First-principles data

When the Ru-Pd compound RuPd3 [Pm-3m] is calculated with r²SCAN, the K_0 is 222 GPa.
When NbCu2 [P6/mmm] is calculated with BLYP, the K_0 is 153 GPa.